PBEsol gives MgLaCuP2 (P3m1) a mean electron mass of 0.47 m_e.
HISS predicts that triclinic Y₄Sc₂WO₁₂ (P1) (remark: doubtful) has a mean electron mass of 3.91 m_e.
r²SCAN+D3(BJ)-ATM gives monoclinic Ga₂SeSTe (Cc) a mean electron mass of 0.41 m_e.
PBEsol gives rhombohedral Sc₂Se₃ (R3̄c) a mean electron mass of 1.00 m_e.
PBEsol gives Rb2TiCl4Br2 (I4/mmm) (remark: doubtful) a mean electron mass of 1.98 m_e.
TASK gives trigonal RbKAgRhH₆ (P3m1) a mean electron mass of 0.79 m_e.
LDA predicts that monoclinic Ca₆Se₃Te₂S (C2/m) (remark: doubtful) has a mean electron mass of 0.39 m_e.
PBEsol predicts that tetragonal K₃Au₂I (P4/mmm) has a mean electron mass of 0.32 m_e.